formula  space group  theory  constant-volume specific heat (Cv, 298 K) [J g⁻¹ K⁻¹]
Ca2PN3  Cmce  DFT (r2SCAN)  0.680
monoclinic Ag₂Ga₂GeO₆  C2/m, #12  DFT (r2SCAN)  0.399
YScTeO6  P-31c  DFT (r2SCAN)  0.466
orthorhombic HgBeS₂  Pna2₁, #33  DFT (r2SCAN)  0.308
monoclinic Ni₂VO₃(PO₄)  Cm, #8  r2SCAN+U  0.613
monoclinic tellurium dioxide  C2, #5  DFT (r2SCAN)  0.365
orthorhombic ZnInCrS₄  Imma, #74  DFT (r2SCAN)  0.436
triclinic Sr₄CoMn₂O₉  P1, #1  r2SCAN+U  0.483
orthorhombic BaMgSe₂  Pnma, #62  r2SCAN+rVV10  0.299
tetragonal CuGaAlO₄  P4₁22, #91  DFT (r2SCAN)  0.563
YAgP2S6  P-31c  r2SCAN+rVV10  0.476
monoclinic CuScSeS  C2/m, #12  DFT (r2SCAN)  0.422